Calculated properties

According to LDA, La2SeSPo in Cm has a mean atomic volume of 30.8 Å3/atom.

At the rigid-ion Morse (force field) level, TiGeO4 in Cmmm shows a mean atomic volume of 9.9 Å3/atom.

According to vdW-DF-cx, Ta3AgAu2 in C2/m has a mean atomic volume of 17.0 Å3/atom.

According to revTPSS, MgFePt2 in P4/mmm ((001) plane strained biaxially by -0.5%) has a mean atomic volume of 14.4 Å3/atom.